Computed values

The reaction [C8H17O3P]* + HfCl4 → Cl* + [C8H17O3P]HfCl3* at a full inhibitor layer of octylphosphonic acid (bound by OctPO3H2 + OH* → PC8H17O3* + H* + H2O; 5.0 per nm²) on amorphous HfO2 with 6.7 OH/nm² (1.19 nm² supercell) was studied in optB88-vdW//r²SCAN+rVV10 (remark: not checked against measurements; one patch of a glass that a learned potential made; the reference layer relaxed to a lower form), where its reaction energy (from the separated reactants to the adsorbed products) equals 0.70 eV.
Within rev-vdW-DF2//r²SCAN+rVV10, the reaction Mo(cht)(CO)3 → Mo(cht)(CO)2* + CO* (and then CO leaves to the gas; Mo(cht)(CO)3 = tricarbonyl(cycloheptatriene)molybdenum) at a full inhibitor layer of pyridine (bound by pyridine → C5H4N* + ½ H2; 4.5 per nm²), less one molecule per cell, on clean TiN(100) (1.78 nm² supercell) (remark: not checked against measurements; a spectator ligand has slipped on or left its metal; an unconfirmed saddle) is found to have a transition-state energy (relative to the separated reactants) of 1.48 eV and a shift of the transition-state energy by the inhibitor (inhibited less uninhibited surface, each at its best site) of 2.06 eV.
Within r²SCAN+rVV10, the reaction [C8H20NSi]* + Hf(NMe2)4 → NMe2* + [C8H20NSi]Hf(NMe2)3* (Hf(NMe2)4 = tetrakis(dimethylamido)hafnium) at a full inhibitor layer of (tert-butyl)(dimethylamino)dimethylsilane (bound by SiMe2(tBu)(NMe2) → SiC8H20N* + ½ H2; 2.0 per nm²) on clean tungsten (110) surface (1.48 nm² supercell) (remark: not checked against measurements; from a constrained structure, not a true saddle) is found to have a transition-state energy (relative to the separated reactants) of 3.19 eV and an activation barrier (from the adsorbed state) of 3.94 eV.
Within optB88-vdW//r²SCAN+rVV10, the reaction O-[C3H9Si]* + TiBr4 → O-TiBr3* + [C3H9Si]Br at a full inhibitor layer of (dimethylamino)trimethylsilane (bound by SiMe3(NMe2) + H* → SiC3H9* + C2H7N; 2.8 per nm²) on amorphous SiO2 with 4.1 OH/nm² (1.45 nm² supercell) (remark: not checked against measurements; one patch of a glass that a learned potential made; the slab has a lower form) is found to have a transition-state energy (relative to the separated reactants) of 1.32 eV, an activation barrier (from the adsorbed state) of 1.98 eV, a reaction energy (from the separated reactants to the adsorbed products) of -0.04 eV and a reaction energy (from the separated reactants to the separated products) of -0.02 eV.
The reaction N-H* + HfCl4 → N-HfCl3* + HCl at a full inhibitor layer of pinacolborane (bound by HBpin + H* → BC6H12O2* + H2; 1.7 per nm²) on amorphous Si3N4 with 4.3 NH2 and 4.3 NH per nm² (1.16 nm² cell, gas at 10 Pa) was studied in transition-state theory on rev-vdW-DF2//r²SCAN+rVV10 (remark: not checked against measurements; an unconfirmed saddle; its edge-sharing tetrahedra may be unusually reactive; one patch of a glass that a learned potential made; the separated products may be too high; the slab has a lower form; with estimated vibrations), where its log10 of the net rate per site in s⁻¹, ignoring competing reactions (150 °C) equals -0.8, its log10 of the net rate per site in s⁻¹, ignoring competing reactions (250 °C) equals 0.5 and its log10 of the net rate per site in s⁻¹, ignoring competing reactions (350 °C) equals 0.2.
Within optB88-vdW//r²SCAN+rVV10, the reaction Ru(EtCp)2 → C14H17Ru* + H* (by C-H scission; Ru(EtCp)2 = bis(ethylcyclopentadienyl)ruthenium) at a full inhibitor layer of butylsilane (bound by SiH3(nBu) → SiC4H10* + H2; 6.3 per nm²) on clean ruthenium (0001) surface (1.57 nm² supercell) (remark: not checked against measurements; a surface atom is drawn up, over an unknown barrier; from a constrained structure, not a true saddle; the reference layer relaxed to a lower form) is found to have a transition-state energy (relative to the separated reactants) of 6.04 eV, an activation barrier (from the adsorbed state) of 6.94 eV and a shift of the transition-state energy by the inhibitor (inhibited less uninhibited surface, each at its best site) of 7.71 eV.
Within transition-state theory on r²SCAN+rVV10, the reaction C11H19O2* + H2 → Hthd + H* at a full inhibitor layer of 2,2,6,6-tetramethyl-3,5-heptanedione (enol) (bound by Hthd → C11H19O2* + ½ H2; 1.3 per nm²) on bare Mo(110) (1.54 nm² cell, gas at 10 Pa) (remark: this method missed its lab check on layers' densities and losses) is found to have a Arrhenius activation energy of desorption of the gaseous product (250 °C) of 2.92 eV, a log10 of the prefactor of desorption of the gaseous product in s⁻¹ (250 °C) of 20.0 and a log10 of the rate constant of desorption of the gaseous product in s⁻¹ (250 °C) of -8.1.
MoOCl4 adsorbed on OH/H-terminated Si(100)-(2×1) (one of each per dimer, all OH on the same side of the dimer row) (in-plane cell area 1.18 nm², pressure of the gas 10 Pa) was studied in transition-state theory on HSE06-D3(BJ)//r²SCAN+rVV10 (remark: not checked against measurements; an electron probably moves on adsorption; its electronic state is in doubt), where its log10 of the equilibrium fractional coverage by the intact molecule, ignoring reactions (250 °C) equals -0.6.
Within transition-state theory on rev-vdW-DF2//r²SCAN+rVV10, the reaction Hf(NMe2)4 → C8H23HfN4* + H* (by C-H scission; Hf(NMe2)4 = tetrakis(dimethylamido)hafnium) at a full inhibitor layer of aniline (bound by aniline → C6H6N* + ½ H2; 3.7 per nm²) on clean copper (110) surface (in-plane cell area 1.08 nm², pressure of the gas 10 Pa) (remark: not checked against measurements; with estimated vibrations) is found to have a Arrhenius activation energy of the reaction from the adsorbed state (250 °C) of 1.30 eV, a log10 of the rate constant of the reaction from the adsorbed state in s⁻¹ (250 °C) of -2.6, a log10 of the reverse rate constant in s⁻¹ (250 °C) of 8.3 and a log10 of the reaction probability per collision (250 °C) of -16.5.